Q: What does r2SCAN+rVV10 give for rhombohedral Al2O3(0001) deposited on 1L InSe (remark: this method missed its lab check)?
A: The film electronic permittivity (out-of-plane) is 3.09.